Calculated properties

ScAlN2 in Pmmn, +3% uniaxial strain along [100] by HSE06 → theoretical smallest direct gap 2.051 eV
tetragonal ordered Mg0.5Cd0.5SiP2 in I-4 by r²SCAN → lattice constant a 5.701 Å, lattice constant c 10.36 Å, density 3.125 g/cm³, mean distance to the nearest neighbour 2.329 Å, mean distance from P to its 4 nearest neighbours 2.404 Å
trigonal TiTaCN in P31m by PET-OMat-S (machine-learned potential) → volume 11 Å³/atom
monoclinic SrNbF7 in P2_1/m by PBEsol → formation energy -3.5 eV/atom
orthorhombic ordered In0.75Al0.25P0.75As0.25 in Amm2, ε_biax = +1.2% in the (010) plane by r²SCAN (remark: doubtful) → mean electronic relative permittivity 9.497, long-wavelength refractive index (mean over directions) 3.082
tetragonal Ag2CdGeSe4 in I-42m, with the lattice vectors of Ag2CdSnSe4 by HSE06 → theoretical band gap 0.8 eV
cubic TiNiCuIn in F-43m by HSE06 → elastic constant C44 82.48 GPa, Poisson's ratio (Hill average) 0.334, longitudinal speed of sound in a polycrystal 5.150 km/s, transverse speed of sound in a polycrystal 2.571 km/s, elastic Debye temperature 352.7 K
PdAlO2 in R-3m by r²SCAN → lattice constant a 2.830 Å, lattice constant c 17.92 Å, density 6.628 g/cm³, mean distance to the nearest neighbour 1.928 Å, mean distance from Al to its 6 nearest neighbours 1.895 Å